{"compound": "complex of one oxygen vacancy and added NH near the boundary between an amorphous SiO2 film and the underlying amorphous InGaZnO4 (atomistic model 2)", "system": "1.2 Å from interface 1 on the amorphous InGaZnO4 side", "method": "HISS", "remark": "one site in one model; shallow levels aren't counted", "equilibrium charge state for EF = E_VBM of a-InGaZnO4 [e]": 1, "q(EF = E_CBM), a-InGaZnO4 [e]": 0.00}